First-principles data

compound  symmetry  case  theory  result
Hf3Zr3NiBi2  P31m  -  optB88-vdW  density of states within about 0.4 eV of the Fermi level 0.777 states/eV per atom
NbW2Mo(010) surface  Immm  thickness t = 4.5 Å  PBEsol  computed band gap 0.00 eV